Simulation summary

formula  space group  case  functional  chemical isomer shift of tin relative to SnO2 or CaSnO3 [mm/s]  Sn Mössbauer ΔEQ [mm/s]  electric field gradient (EFG) Vzz at tin nuclei [×10²¹ V/m²]  asymmetry parameter of the electric field gradient at Sn
TlNpSn2Cl8  P-1, #2  119Sn Mössbauer parameters  r2SCAN  3.96  1.23  -14.7  0.19
Sc6Sn2As  P-62m, #189  119Sn Mössbauer parameters  r2SCAN  1.76  -0.83  10.0  0.00
stannous carbonate  Pnma, #62  119Sn Mössbauer parameters  r2SCAN  3.80  1.13  -13.3  0.41
PuSn2I6  C2/m, #12  119Sn Mössbauer parameters  r2SCAN+rVV10  4.04  0.13  -1.53  0.55
Ru2InSn  P4/mmm  119Sn Mössbauer spectrum  r2SCAN  1.19  0.15  -1.85  0.00
Ba2Ag4SnGe3  P-4m2, #115  119Sn Mössbauer parameters  r2SCAN  2.22  1.47  -17.7  0.00
BaPbSnBr6  P42nm, #102  119Sn Mössbauer parameters  r2SCAN+rVV10  4.22  0.15  -1.77  0.28
La6Sn2Si  Amm2, #38  119Sn Mössbauer parameters  r2SCAN  1.87  -0.33  3.50  0.97
La5Sn2Bi  I4/mcm  119Sn Mössbauer spectrum  r2SCAN  1.93  -0.97  10.4  0.92
CaLa2SnO  P4/mmm  119Sn Mössbauer spectrum  r2SCAN+rVV10  1.74  0.47  -5.64  0.00
Mg14ZrSn  Amm2, #38  119Sn Mössbauer parameters  r2SCAN  2.04  1.51  -17.9  0.34
YPd5Sn  P4/mmm, #123  119Sn Mössbauer parameters  r2SCAN  1.64  0.29  -3.50  0.00